DFT results

non-crystalline InGaZnO4, O atom (bonded to 4 In; 3.88 Å from the defect) at interstitial H (charge -1; as a hydroxyl; nearest metals Ga at 2.5 Å, In at 2.6 Å, Zn at 2.8 Å, Zn at 2.9 Å and In at 3.1 Å) by HSE06 on r2SCAN geometries (remark: such values missed their lab check; a learned potential made the glass; it may ionize in a larger cell; metals trap two of the electrons, and in HSE06 such forms are almost never as stable as charge +1) => quadrupole coupling C_Q of ¹⁷O 2.50 MHz